Computed values

Crystal  Case  Method  Remark  Result
amorphous InGaZnO4  O atom (neighbours Ga at 1.85 Å (which has 4 O), Zn at 1.87 Å (3 O), In at 2.27 Å (6 O), In at 2.39 Å (6 O); 3.02 Å from the defect) at an O vacancy (charge 0; the missing O was bonded to 2 Ga and 1 Zn; nearest metals Ga at 1.6 Å, Ga at 1.6 Å, Zn at 2.0 Å, Zn at 3.8 Å and In at 3.8 Å)  r2SCAN with a full core hole  such values missed their lab check; a learned potential made the glass  shift in the O K-edge absorption threshold with respect to the same atom without the defect -0.53 eV; ΔE_centroid (O K-edge XAS, relative to the same atom without the defect) 0.04 eV
amorphous HfO2 at zero adsorbate coverage  etch step *HfF3 + HF(g) → *HfF3-F + H (on 1 O) (HF splitting its H-F bond; once the site has reacted with 3 HF), 1.19 nm² surface cell  r2SCAN+rVV10  not checked against measurements; one patch of a glass that a learned potential made  adsorption energy E_ads prior to reaction, with negative values for exothermic adsorption -1.30 eV
a 3-atom Ti cluster on α-cristobalite SiO2(101) with 4.9 single silanols per nm²  unreacted with the surface  rev-vdW-DF2  the same calculation in r2SCAN+rVV10 missed its lab check; may include a change of the surface itself; rests on an intact structure that is metastable against reacting with the surface; the flat form isn't level  energy of the heaped or upright form less the flat-lying form 0.79 eV
PH2* → PH* + H* on Ru(0001)  -  non-spin-polarized r2SCAN+rVV10//rev-vdW-DF2 in VASP  the same calculation in rev-vdW-DF2 missed its lab check; these minima needn't be the lowest  activation barrier of the forward step, referenced to the local minimum just before the saddle point 0.008 eV; transition-state energy relative to the local minimum just after it on the reaction path 0.974 eV
asymmetric 40.5° grain boundary (5 -14 3)/(-5 -13 6) (Σ23) in bcc Mo  -  RPBE  not checked against measurements  grain boundary energy 1.89 J m-2
8-cation-layer free-standing (100) slab of C2/m θ-Al2O3  clean slab, indexed to a 11.8 × 2.9 × 5.6 Å bulk cell  r2SCAN+rVV10  not checked against measurements; the k-mesh can miss a band edge  ionization energy averaged over both surfaces 7.08 eV; E_vac − E_CBM averaged over both faces 1.90 eV; calculated band-gap energy (counting any surface states) 5.18 eV